Simulation summary

formula  space group  functional  result
Rh₄Mg₃Th  R3̄m  r2SCAN  mean Bader basin volume V_Bader of Th 19.5 Å³; mean Bader basin volume V_Bader of Mg 5.5 Å³; mean Bader basin volume V_Bader of Rh 24.5 Å³
ordered CaTe₀.₅S₀.₅  R3̄m  r2SCAN+rVV10  mean Bader basin volume V_Bader of Ca 14.0 Å³; mean Bader basin volume V_Bader of Te 45.2 Å³; mean Bader basin volume V_Bader of S 35.3 Å³
C₁₄H₁₀N₄  P1̄  r2SCAN+rVV10  mean Bader basin volume V_Bader of C 10.1 Å³; mean Bader basin volume V_Bader of H 5.9 Å³; mean Bader basin volume V_Bader of N 14.2 Å³
UPr₂Rb₂Se₆  C2/m  r2SCAN+rVV10  mean Bader basin volume V_Bader of Rb 29.7 Å³; mean Bader basin volume V_Bader of Pr 20.9 Å³; mean Bader basin volume V_Bader of U 21.0 Å³; mean Bader basin volume V_Bader of Se 40.4 Å³
YBiCr2O8  F222  r2SCAN+U  mean Bader basin volume V_Bader of Y 12.2 Å³; mean Bader basin volume V_Bader of Bi 15.8 Å³; mean Bader basin volume V_Bader of Cr 7.7 Å³; mean Bader basin volume V_Bader of O 15.1 Å³
C₁₇H₁₂ClNO  P1̄  r2SCAN+rVV10  mean Bader basin volume V_Bader of C 10.5 Å³; mean Bader basin volume V_Bader of H 6.1 Å³; mean Bader basin volume V_Bader of O 17.4 Å³; mean Bader basin volume V_Bader of N 12.9 Å³; mean Bader basin volume V_Bader of Cl 30.4 Å³
C₁₀H₈BCl₂N₂  P1̄  r2SCAN+rVV10  mean Bader basin volume V_Bader of C 10.3 Å³; mean Bader basin volume V_Bader of H 6.4 Å³; mean Bader basin volume V_Bader of B 2.0 Å³; mean Bader basin volume V_Bader of N 11.6 Å³; mean Bader basin volume V_Bader of Cl 31.8 Å³
CaSeF₆  R3̄  r2SCAN  mean Bader basin volume V_Bader of Ca 12.1 Å³; mean Bader basin volume V_Bader of Se 9.4 Å³; mean Bader basin volume V_Bader of F 16.7 Å³
Bi₂PdCa₂  C2/m  r2SCAN+rVV10  mean Bader basin volume V_Bader of Ca 15.3 Å³; mean Bader basin volume V_Bader of Pd 26.4 Å³; mean Bader basin volume V_Bader of Bi 39.5 Å³
W₂AgO₂F₉  P2/c  r2SCAN+rVV10  mean Bader basin volume V_Bader of Ag 18.9 Å³; mean Bader basin volume V_Bader of W 8.7 Å³; mean Bader basin volume V_Bader of O 15.4 Å³; mean Bader basin volume V_Bader of F 13.1 Å³
Ru3Ge7  Im-3m  r2SCAN  mean Bader basin volume V_Bader of Ru 16.7 Å³; mean Bader basin volume V_Bader of Ge 16.2 Å³
Ga₅Pd₃Y₂  Ibam  r2SCAN  mean Bader basin volume V_Bader of Y 16.2 Å³; mean Bader basin volume V_Bader of Pd 21.2 Å³; mean Bader basin volume V_Bader of Ga 17.2 Å³
TeSO₄  Ima2  r2SCAN  mean Bader basin volume V_Bader of Te 16.4 Å³; mean Bader basin volume V_Bader of S 12.7 Å³; mean Bader basin volume V_Bader of O 15.3 Å³
GaRuCu₂  P4/mmm  r2SCAN  mean Bader basin volume V_Bader of Cu 11.5 Å³; mean Bader basin volume V_Bader of Ru 16.0 Å³; mean Bader basin volume V_Bader of Ga 11.9 Å³
TiGa₄O₈  C2/m  r2SCAN  mean Bader basin volume V_Bader of Ga 7.8 Å³; mean Bader basin volume V_Bader of Ti 6.8 Å³; mean Bader basin volume V_Bader of O 13.2 Å³
Cr2MoO6  P42/mnm  r2SCAN+U  mean Bader basin volume V_Bader of Cr 7.6 Å³; mean Bader basin volume V_Bader of Mo 8.4 Å³; mean Bader basin volume V_Bader of O 11.6 Å³
Co₃Se₄O₁₀Cl₂  C2/m  r2SCAN+U  mean Bader basin volume V_Bader of Co 9.7 Å³; mean Bader basin volume V_Bader of Se 15.8 Å³; mean Bader basin volume V_Bader of Cl 25.9 Å³; mean Bader basin volume V_Bader of O 14.1 Å³
Ga₂In₅Zr₄  P2/m  r2SCAN  mean Bader basin volume V_Bader of Zr 17.2 Å³; mean Bader basin volume V_Bader of In 24.6 Å³; mean Bader basin volume V_Bader of Ga 19.8 Å³
In₁₃Au₉Ba₄  P6̄m2  r2SCAN  mean Bader basin volume V_Bader of Ba 27.4 Å³; mean Bader basin volume V_Bader of Au 28.0 Å³; mean Bader basin volume V_Bader of In 22.5 Å³
Ga₃RuZr₃Ge₂  P6̄2m  r2SCAN  mean Bader basin volume V_Bader of Zr 15.1 Å³; mean Bader basin volume V_Bader of Ru 19.9 Å³; mean Bader basin volume V_Bader of Ga 15.4 Å³; mean Bader basin volume V_Bader of Ge 22.1 Å³
Y₃AsO₇  Cmcm  r2SCAN  mean Bader basin volume V_Bader of Y 12.2 Å³; mean Bader basin volume V_Bader of As 6.2 Å³; mean Bader basin volume V_Bader of O 13.4 Å³
CrAgLi₂Cl₆  R3  r2SCAN+U  mean Bader basin volume V_Bader of Li 3.7 Å³; mean Bader basin volume V_Bader of Ag 19.2 Å³; mean Bader basin volume V_Bader of Cr 9.3 Å³; mean Bader basin volume V_Bader of Cl 27.8 Å³
C16H9BCl4F2N2O  P-1  r2SCAN+rVV10  mean Bader basin volume V_Bader of F 16.0 Å³
CdI2-type titanium(IV) telluride  -  r2SCAN+rVV10  mean Bader basin volume V_Bader of Ti 10.9 Å³; mean Bader basin volume V_Bader of Te 35.5 Å³